r2SCAN+rVV10 gives K4PdP2S8 (P-1) a volume of 25.3 Å³ per atom.